Calculated properties

| Compound | System | Theory | Remark | Differential reaction energy per molecule from 3.64 to 4.55 molecules/nm² (negative = favorable) [eV] | Differential reaction energy per molecule from 4.55 to 5.21 molecules/nm² (negative = favorable) [eV] |
|---|---|---|---|---|---|
| (111) face of bare copper | ordered monolayer of the thiol C11H24S (R-SH → RS* + ½ H2, R = undecyl) | optB88-vdW on rev-vdW-DF2 geometries | not checked against measurements; without the metal adatoms that real thiolates bind; a small difference, which magnifies errors | -2.3 | -2.3 |